DFT (r2SCAN) gives the Gd_In defect in Al3InP4 (No. 215) (alloy with an ordered atomic arrangement) a distance from the Gd atom to its nearest neighbour, P (charge 0) of 2.68 Å and a displacement of the Gd atom from the lattice site (charge 0) of 0.02 Å.